Calculated properties

With r2SCAN+U, we obtain for rhombohedral BeAlTiO3(BO3) [R3] a total magnetic moment per atom of 0.00 Bohr magnetons per atom. Calculations on ScZrTi [P-6m2] with r2SCAN+rVV10 (remark: the magnetic order is undecided) yield a total magnetic moment per atom of 0.00 Bohr magnetons per atom.